DFT results

* α-cristobalite SiO2(101) with 4.9 single silanols per nm², band of the rock of CH3 bonded to N (the 3rd highest in wavenumber of 3 such; 2 modes per cell) at the reacting site after the step O-H* + Mo(NtBu)2(NMe2)2 → O-Mo(NtBu)2(NMe2)* + HNMe2, 1.6 nm² cell: r2SCAN+rVV10 (remark: not checked against measurements; the product may have lower forms) integrated IR absorption intensity per cell, polarised along the surface normal 180 km/mol